{"formula": "BiSb3Se3Te3", "sg": "Cm", "xc": "LDA", "calculated gap between the highest occupied and lowest unoccupied levels [eV]": 0.025}
{"formula": "Y2C2IBr", "sg": "Cm", "case": "sheet, 2 layers", "xc": "PBE+D3(BJ)", "remark": "doubtful", "cleavage energy [J/m^2]": 0.31}